Simulation summary

Crystal	Symmetry	Method	Remark	Net moment [μB/atom]
ZnSb₂Te₄	Fd3̄m	HSEsol	-	0.00
CrMoO₄	Cmmm	r2SCAN+U	-	0.67
NiPd₂Zn	Fm3̄m	r²SCAN	-	0.23
NdMo₂O₇	P4₂/mnm	r²SCAN	4f moments left out	0.00
Cr₃Si₄O₁₂	P2₁	r2SCAN+U+rVV10	the magnetic order is undecided	0.11
Cs₃SrPtBi	Pmn2₁	r2SCAN+rVV10	-	0.00
Sc2MoO5	C2/m	r²SCAN	-	0.00
FePTe	P2₁/c	r²SCAN	-	0.00